First-principles data

* Ta(NH2)Br5(ads) → Ta(NH2)Br4(ads) + Br(ads) on ε-TaN(10-11) (N termination): RPBE//rev-vdW-DF2 (remark: no saddle, as the path falls straight to the products; a reactant or product has no intact minimum; further bonds break past the saddle) energy of the proposed path's top above the adsorbed reactant 0.02 eV
* reaction MoHCp2* → MoH(Cp)* + (Cp)* on Si-terminated hexagonal MoSi2(10-11): RPBE//rev-vdW-DF2 (remark: the surface itself rearranges; a stray imaginary mode, so a lower structure may lie near; no saddle was found on the path) energy of the proposed path's top above the adsorbed reactant 0.08 eV